* Ti + Ga system (two neutral atoms in free space), lowest of the calculated electronic states: scalar-relativistic r2SCAN highest occupied orbital energy (0.25 Å apart) -5.36 eV, highest occupied orbital energy (0.3 Å apart) -5.59 eV, highest occupied orbital energy (0.35 Å apart) -4.99 eV, highest occupied orbital energy (0.4 Å apart) -4.21 eV, highest occupied orbital energy (0.45 Å apart) -4.07 eV, highest occupied orbital energy (0.5 Å apart) -3.80 eV
* gaseous IrF3, name: iridium trifluoride: ωB97M-V//ωB97X-D3(BJ) (remark: a ground state's spin is unsure) Ir 5d share of the extra electron's orbital in the relaxed anion 43 %, F 2p share of the extra electron's orbital in the relaxed anion 26 %, Ir 6s share of the extra electron's orbital in the relaxed anion 24 %, share of the extra electron's orbital in the relaxed anion that lies outside the free atoms' occupied shells 6 %, root-mean-square radius of the extra electron's orbital in the relaxed anion 1.6 Å
* the gas-phase dissociation MoCp(NH2)2⁺ → MoCp(NH2) + NH2⁺: ωB97M-V//ωB97X-D3(BJ) (remark: not checked against measurements; a ground state's spin is unsure) dissociation energy at 0 K 8.30 eV
* peroxide center from intrinsic hole trapping (q = +2) in amorphous indium-gallium-zinc oxide with a metal atom ratio of 2:1:2, VBM-site average, EF = E_CBM, vs. defect-free film: HISS (remark: a learned potential made the glass; not checked against measurements, and a related check on crystals missed) formation energy (charge +2) 3.94 eV
* a stack of α-In2Se3-type In2S3 (fourfold side down), α-In2Se3-type In2S3 (fourfold side up) and α-In2Se3-type In2S3 (fourfold side down) (bottom to top) in AbBcA BaCcB CaAbC stacking, sites lettered from the bottom, anions in capitals: HSE06 on r2SCAN+rVV10 geometries (remark: not checked against measurements) share of the conduction band minimum on layer 2 from the bottom 45 %, share of the conduction band minimum on layer 3 from the bottom 47 %
* gas-phase reaction GaH2(NHtBu) → GaH + tBuNH2: ωB97M(2)//PBE0-D3(BJ) (remark: not checked against measurements) reaction enthalpy at 298 K 118.6 kJ/mol
* fluorine-terminated bixbyite-type In2O3(111) with a F surface density of 3.4 nm⁻², reaction In(acac)* + F* + Sn(acac)2(g) → In(acac)2* + SnF(acac)(g) at a top In atom (originally bonded to 3 O and 3 F), simulation cell with a 1.78 nm² cross-section parallel to the surface: HSE06-D3(BJ)//r2SCAN+rVV10 (remark: not checked against measurements; a state may be metastable) reaction energy of the ligand's uptake -0.14 eV
* a-SiO2 (4.1 OH/nm²), band of the rock of CH3 bonded to Si (the highest in wavenumber of 3 such; 3 modes per cell) at the reacting site after the step O-H* + SiMe3Cl → O-SiMe3* + HCl, cell covering 1.5 square nanometres: DFT (PBEsol) (remark: such values missed their lab check in r2SCAN+rVV10; one small patch, and a learned potential made the glass; the product may have lower forms) harmonic wavenumber (intensity-weighted mean) 825 cm-1
* bare W(110) slab, surface W atom (bonded to 10 W, and to Cl and Hf of the adsorbate; 0.1 Å above the adsorbate-free surface's top heavy atom; one of 3 alike) beside intact adsorbed HfCl4, θ = 0.88 nm⁻²: r2SCAN+rVV10 shortest bond length W-W 2.74 Å, longest bond length W-W 3.22 Å, bond length W-Cl (to the adsorbate) 2.51 Å, bond length W-Hf (to the adsorbate) 3.23 Å
* SiC (P63mc), Te_Si at the (0001) double Shockley stacking fault (2SSF) of type (6,2), 4H, Zhdanov sequence towards the Si face, q = 0: r2SCAN (VASP) (remark: the charge may not stay on the guest) relaxation volume (far from the fault) 11.1 Å³
* beta-Si3N4 (P63/m), carbon–titanium defect pair (C_Si–Ti_Si), charge 0, Cs symmetry, local vibrational mode: the 2nd highest of 2, mostly of atoms other than the defect's C, in a phonon gap: DFT (r2SCAN) (remark: its lab check passed, but had no case like this; may lie within the host's longitudinal optical band) harmonic wavenumber 758 cm-1
* polar orthorhombic (Pca21) ZrO2 with Ge on 6.25% of the cation sites and uncompensated vacancies on 3.12% of the O sites, stress-free, one quasi-random Zr30Ge2O62 cell, single domain, axis 1 the long one and 3 along the polarization as counted from fluorite: DFT (LDA) (remark: not checked against measurements) elastic constant C44 77 GPa, elastic constant C55 78 GPa, elastic constant C66 102 GPa